When the reaction MoCl5 → MoCl4* + Cl* at a full inhibitor layer of acetylacetone (enol) (bound by Hacac → C5H7O2* + ½ H2; 2.7 per nm²), less one molecule per cell, on clean (110) facet of W (lateral cell area 1.48 nm², under 10 Pa of gas) is calculated with transition-state theory on rev-vdW-DF2//r²SCAN+rVV10 (remark: not checked against measurements; from a constrained structure, not a true saddle; its electronic state is in doubt; other bonds change too; with estimated vibrations), the Arrhenius activation energy of the reaction from the adsorbed state (400 °C) is 0.38 eV, the log10 of the rate constant of the reaction from the adsorbed state in s⁻¹ (400 °C) is 10.4, the log10 of the reverse rate constant in s⁻¹ (400 °C) is 10.5 and the log10 of the forward rate per site in s⁻¹, ignoring the reverse reaction (400 °C) is 4.1. We ran transition-state theory on optB88-vdW//r²SCAN+rVV10 on the reaction [CHO2]* + HfCp(NMe2)3 → NMe2* + [CHO2]Hf(C5H5)(NMe2)2* (HfCp(NMe2)3 = (cyclopentadienyl)tris(dimethylamido)hafnium) at a full inhibitor layer of HCOOH (bound by HCOOH + OH* → CHO2* + H2O; 6.7 per nm²), less one molecule per cell, on a-HfO$_2$ with an OH site density of 6.7 sites/nm² (lateral cell area 1.19 nm², under 10 Pa of gas) (remark: not checked against measurements; from a constrained structure, not a true saddle; one patch of a glass that a learned potential made; the top may be a constrained point on the way into the layer; with estimated vibrations) and found that its Arrhenius activation energy of the reaction from the adsorbed state (250 °C) is 0.59 eV, its log10 of the rate constant of the reaction from the adsorbed state in s⁻¹ (250 °C) is 2.4, its log10 of the reverse rate constant in s⁻¹ (250 °C) is 4.8 and its log10 of the forward rate per site in s⁻¹, ignoring the reverse reaction (250 °C) is -1.7. When the reaction AlMe3 → C3H8Al* + H* (by C-H scission; AlMe3 = trimethylaluminium) on clean (111) facet of Cu (lateral cell area 0.88 nm², under 10 Pa of gas) is calculated with transition-state theory on optB88-vdW//r²SCAN+rVV10 (remark: r2SCAN+rVV10 missed its lab check on sticking probabilities), the Arrhenius activation energy of the reaction from the adsorbed state (250 °C) is 1.04 eV, the log10 of the rate constant of the reaction from the adsorbed state in s⁻¹ (250 °C) is 2.5, the log10 of the reverse rate constant in s⁻¹ (250 °C) is 6.1 and the log10 of the reaction probability per collision (250 °C) is -7.9. When the reaction N-H* + Hf(NMe2)4 → N-Hf(NMe2)3* + HNMe2 (Hf(NMe2)4 = tetrakis(dimethylamido)hafnium) at a full inhibitor layer of butanoic acid (bound by nPrCOOH + NH2* → C4H7O2* + NH3; 4.3 per nm²), less one molecule per cell, on a-Si$_3$N$_4$ surface bearing 4.3 NH$_2$ groups and 4.3 NH groups per nm² (lateral cell area 1.16 nm², under 10 Pa of gas) is calculated with transition-state theory on HSE06-D3(BJ)//r²SCAN+rVV10 (remark: not checked against measurements; an unconfirmed saddle; its edge-sharing tetrahedra may be unusually reactive; one patch of a glass that a learned potential made; the slab has a lower form; with estimated vibrations), the Arrhenius activation energy of the reaction from the adsorbed state (250 °C) is 2.12 eV, the log10 of the rate constant of the reaction from the adsorbed state in s⁻¹ (250 °C) is -11.8, the log10 of the reverse rate constant in s⁻¹ (250 °C) is 12.5 and the log10 of the reaction probability per collision (250 °C) is -24.9. When the reaction [C2H5S]* + MoCl5 → Cl* + [C2H5S]MoCl4 at a full inhibitor layer of ethanethiol (bound by EtSH + OH* → C2H5S* + H2O; 4.5 per nm²) on a-Al$_2$O$_3$ with an OH site density of 7.2 sites/nm² (lateral cell area 1.11 nm², under 10 Pa of gas) is calculated with transition-state theory on HSE06-D3(BJ)//r²SCAN+rVV10 (remark: not checked against measurements; from a constrained structure, not a true saddle; one patch of a glass that a learned potential made; the slab has a lower form; with estimated vibrations), the Arrhenius activation energy of the reaction from the adsorbed state (400 °C) is 0.41 eV, the log10 of the rate constant of the reaction from the adsorbed state in s⁻¹ (400 °C) is 10.1, the log10 of the reverse rate constant in s⁻¹ (400 °C) is 10.3 and the log10 of the reaction probability per collision (400 °C) is -0.4. We ran transition-state theory on rev-vdW-DF2//r²SCAN+rVV10 on the reaction HfCp(NMe2)3 → C11H22HfN3* + H* (by C-H scission; HfCp(NMe2)3 = (cyclopentadienyl)tris(dimethylamido)hafnium) at a full inhibitor layer of 1-hexyne (bound by BuCCH → C6H9* + ½ H2; 6.3 per nm²) on clean (0001) facet of Ru (lateral cell area 1.57 nm², under 10 Pa of gas) (remark: not checked against measurements; from a constrained structure, not a true saddle; with estimated vibrations) and found that its Arrhenius activation energy of the reaction from the adsorbed state (250 °C) is 8.74 eV, its log10 of the rate constant of the reaction from the adsorbed state in s⁻¹ (250 °C) is -75.8 and its log10 of the reaction probability per collision (250 °C) is -90.9. We ran transition-state theory on optB88-vdW//r²SCAN+rVV10 on the reaction SiMe(NMe2)3 → SiC7H21N3(H)* (in which the surface's O-H bond parts, with what it took from the surface in brackets; SiMe(NMe2)3 = tris(dimethylamino)(methyl)silane) on a-SiO$_2$ with an OH site density of 4.1 sites/nm² (lateral cell area 1.45 nm², under 10 Pa of gas) (remark: r2SCAN+rVV10 missed its lab check on sticking probabilities; one patch of a glass that a learned potential made; the adsorbed and transition states count from slightly different forms of the surface; the reference surface relaxed to a lower form; the slab has a lower form) and found that its Arrhenius activation energy of the reaction from the adsorbed state (250 °C) is 0.18 eV, its log10 of the rate constant of the reaction from the adsorbed state in s⁻¹ (250 °C) is 12.4 and its log10 of the forward rate per site in s⁻¹, ignoring the reverse reaction (250 °C) is 4.2. We ran transition-state theory on HSE06-D3(BJ)//r²SCAN+rVV10 on the reaction [C4H9S]* + Ru(tmm)(CO)3 → [C4H9S]Ru(tmm)(CO)2* + CO (Ru(tmm)(CO)3 = tricarbonyl(trimethylenemethane)ruthenium) at a full inhibitor layer of butanethiol (bound by BuSH + OH* → C4H9S* + H2O; 2.7 per nm²) on amorphous TiO2 with 4.1 OH per nm² (1.46 nm² cell, gas at 10 Pa) (remark: not checked against measurements; from a constrained structure, not a true saddle; one patch of a glass that a learned potential made; with estimated vibrations) and found that its Arrhenius activation energy of the reaction from the adsorbed state (250 °C) is 1.49 eV, its log10 of the rate constant of the reaction from the adsorbed state in s⁻¹ (250 °C) is -1.6, its log10 of the reverse rate constant in s⁻¹ (250 °C) is 9.3 and its log10 of the reaction probability per collision (250 °C) is -12.3. When the reaction Ru(tmm)(CO)3 → Ru(tmm)(CO)2* + CO (Ru(tmm)(CO)3 = tricarbonyl(trimethylenemethane)ruthenium) at a full inhibitor layer of (dimethylamino)trimethylsilane (bound by SiMe3(NMe2) + H* → SiC3H9* + C2H7N; 3.9 per nm²), less one molecule per cell, on a-Ta$_2$O$_5$ with an OH site density of 4.7 sites/nm² (lateral cell area 1.27 nm², under 10 Pa of gas) is calculated with transition-state theory on r²SCAN+rVV10 (remark: not checked against measurements; one patch of a glass that a learned potential made; the slab has a lower form; with estimated vibrations), the Arrhenius activation energy of the reaction from the adsorbed state (250 °C) is 2.06 eV, the log10 of the prefactor of the reaction from the adsorbed state in s⁻¹ (250 °C) is 12.8, the log10 of the rate constant of the reaction from the adsorbed state in s⁻¹ (250 °C) is -7.1, the log10 of the reverse rate constant in s⁻¹ (250 °C) is 10.6 and the log10 of the reaction probability per collision (250 °C) is -21.1. We ran transition-state theory on optB88-vdW//r²SCAN+rVV10 on the reaction AlMe2(OiPr) → C5H12AlO* + H* (by C-H scission, on the surface's metal atoms; AlMe2(OiPr) = isopropoxodimethylaluminium) on TiN (100), bare (lateral cell area 1.16 nm², under 10 Pa of gas) (remark: r2SCAN+rVV10 missed its lab check on sticking probabilities) and found that its Arrhenius activation energy of the reaction from the adsorbed state (250 °C) is 1.80 eV, its log10 of the rate constant of the reaction from the adsorbed state in s⁻¹ (250 °C) is -4.7, its log10 of the reverse rate constant in s⁻¹ (250 °C) is 5.4 and its log10 of the reaction probability per collision (250 °C) is -0.5. We ran transition-state theory on optB88-vdW//r²SCAN+rVV10 on the reaction Hf(NMe2)4 → C8H23HfN4* + H* (by C-H scission; Hf(NMe2)4 = tetrakis(dimethylamido)hafnium) at a full inhibitor layer of pyridine (bound by pyridine → C5H4N* + ½ H2; 4.6 per nm²), less one molecule per cell, on clean (110) facet of Mo (lateral cell area 1.54 nm², under 10 Pa of gas) (remark: not checked against measurements; with estimated vibrations) and found that its Arrhenius activation energy of the reaction from the adsorbed state (250 °C) is 0.73 eV, its log10 of the rate constant of the reaction from the adsorbed state in s⁻¹ (250 °C) is 2.1, its log10 of the reverse rate constant in s⁻¹ (250 °C) is 7.1 and its log10 of the reaction probability per collision (250 °C) is -10.4.